{"formula": "SrV3O8", "sg": "C2/m", "xc": "r2SCAN+U", "K_0 [GPa]": 60}
{"formula": "BiSb3", "sg": "R-3m, No. 166", "xc": "r2SCAN+rVV10", "K_0 [GPa]": 37}
{"formula": "NaMgH3 (sodium magnesium hydride)", "sg": "Pnma, No. 62", "xc": "r²SCAN", "K_0 [GPa]": 41}
{"formula": "Ba3ErRu2O9", "sg": "P63/mmc", "xc": "r²SCAN", "K_0 [GPa]": 134}
{"formula": "Ca3Ag3Sb2P", "sg": "P-62m, No. 189", "xc": "r²SCAN", "K_0 [GPa]": 59}
{"formula": "Pb2Ti3O8", "sg": "C2/m, No. 12", "xc": "r2SCAN+rVV10", "K_0 [GPa]": 95}
{"formula": "Pd4Ge", "sg": "Cmmm, No. 65", "xc": "r²SCAN", "K_0 [GPa]": 163}
{"formula": "Sr2Rh4GeSb3", "sg": "P-4m2, No. 115", "xc": "r²SCAN", "K_0 [GPa]": 99}
{"formula": "SrIr3Ga4", "sg": "P4/mmm, No. 123", "xc": "r²SCAN", "K_0 [GPa]": 135}
{"formula": "Ir6ZnGa5", "sg": "Immm, No. 71", "xc": "r²SCAN", "K_0 [GPa]": 247}
{"formula": "MoRuB", "sg": "Pnma, No. 62", "xc": "r²SCAN", "K_0 [GPa]": 305}
{"formula": "Zr3P2", "sg": "Pnma, No. 62", "xc": "r²SCAN", "K_0 [GPa]": 146}
{"formula": "Fe3(SO4)2(OH)5·2H2O", "sg": "P1, No. 1", "xc": "r2SCAN+U+rVV10", "K_0 [GPa]": 49}
{"formula": "CaAu2Zn2", "sg": "I4/mmm, No. 139", "xc": "r²SCAN", "K_0 [GPa]": 78}
{"formula": "Y2BC", "sg": "C2/m, No. 12", "xc": "r2SCAN+rVV10", "K_0 [GPa]": 66}
{"formula": "Ti4NbIr5", "sg": "P4/mmm, No. 123", "xc": "r²SCAN", "K_0 [GPa]": 250}
{"formula": "HfRh4In3", "sg": "I4/mmm, No. 139", "xc": "r²SCAN", "K_0 [GPa]": 178}
{"formula": "Mg3Zn2Al", "sg": "Fd-3m, No. 227", "xc": "r²SCAN", "K_0 [GPa]": 60}
{"formula": "BaCa3S4", "sg": "P63/mmc, No. 194", "xc": "r2SCAN+rVV10", "K_0 [GPa]": 58}
{"formula": "TaTe4", "sg": "P4/ncc", "xc": "r2SCAN+rVV10", "K_0 [GPa]": 43}
{"formula": "SrHfV2O8", "sg": "C2/m, No. 12", "xc": "r²SCAN", "K_0 [GPa]": 58}
{"formula": "Cs2LiAlH6", "sg": "P-3m1, No. 164", "xc": "r²SCAN", "K_0 [GPa]": 20}
{"formula": "VRu2Ir", "sg": "P1, No. 1", "xc": "r²SCAN", "K_0 [GPa]": 316}
{"formula": "TiTa2Mo6", "sg": "P-31m, No. 162", "xc": "r²SCAN", "K_0 [GPa]": 237}
{"formula": "BiSe2 (bismuth diselenide)", "sg": "C2/m, No. 12", "xc": "r2SCAN+rVV10", "K_0 [GPa]": 32}
{"formula": "SmTiGe", "sg": "I4/mmm", "xc": "r²SCAN", "K_0 [GPa]": 86}
{"formula": "Ba2YSb2", "sg": "Ibam, No. 72", "xc": "r2SCAN+rVV10", "K_0 [GPa]": 33}
{"formula": "Au5Al4", "sg": "Immm, No. 71", "xc": "r²SCAN", "K_0 [GPa]": 127}
{"formula": "NbCrMnGa", "sg": "F-43m, No. 216", "xc": "r²SCAN", "K_0 [GPa]": 176}
{"formula": "CrMn2Fe", "sg": "P4/mmm, No. 123", "xc": "r²SCAN", "K_0 [GPa]": 109}
{"formula": "Zr6GaTe2", "sg": "P-62m, No. 189", "xc": "r²SCAN", "K_0 [GPa]": 117}
{"formula": "Zn2TiON2", "sg": "Cmc21", "xc": "r²SCAN", "K_0 [GPa]": 131}